formula  symmetry  case  functional  remark  result
RbGaGeBr₆  P312  -  PBEsol  -  conduction-band effective mass 0.83 m_0
Pd₃InSnBi  R3  cell parameters taken from Au₃InSnBi  HSE06  -  theoretical bandgap energy 0.0 eV
HfWGa  Imma  -  r²SCAN  -  atomic volume 17 Å³ per atom
Ti₃WPd₂  Cmmm  pressurized to 3 GPa  PBEsol  -  lowest ω_opt(Γ) (< 0 if imaginary) 103.9 cm⁻¹
Pd₃Ag₃Sn₂  P6̄m2  -  HSE06  -  theoretical bandgap energy 0.0 eV
La₂NiSb  Amm2  -  HSE06  -  mean density of states in a window of roughly ±0.2 eV centred on E_F 0.784 states/eV per atom; average band velocity magnitude at E_F 2.499 10⁵ m/s; polycrystalline shear modulus in the Voigt-Reuss-Hill approximation 27.90 GPa; Young's modulus (Voigt–Reuss–Hill average) 72.34 GPa; Poisson's ratio (Voigt–Reuss–Hill average) 0.296; polycrystalline longitudinal sound velocity 3.746 km s⁻¹
CsCu₂BiCl₆  R3̄  -3% strain along the [0001] axis, no transverse cell relaxation  LDA  -  strain energy E_s 2.601 meV per atom; uniaxial tensile stress (negative in compression) -0.933 GPa
SbInF₆  R3̄  -  r²SCAN  doubtful  ρ_calc 4.424 g/cm^3; unit-cell parameter a 5.490 Å; unit cell dimension c 15.12 Å
Hf₃Ti₃Fe₄Ni₂  I4/mmm  -  r2SCAN+rVV10  -  atomic volume 14 Å³ per atom
HgCd₃O₄  Pmmm  -  r²SCAN  -  ρ_calc 9.343 g/cm^3; average nearest-neighbor distance 2.347 Å; unit-cell parameter a 3.362 Å; b 4.719 Å; unit cell dimension c 6.741 Å; mean distance d_avg of the 6 nearest atoms from the Hg site 2.411 Å
Cd₂Sn₂AsSb₃  C2  +3% uniaxial strain parallel to [100]  GAM  without LO-TO splitting  ω_max(Γ) 171 cm⁻¹
KNa₄CuO₂Se  P4/mmm  -1.5% uniaxial strain parallel to [001]  r²SCAN  -  strain energy E_s 1.350 meV per atom; uniaxial tensile stress (negative in compression) -1.429 GPa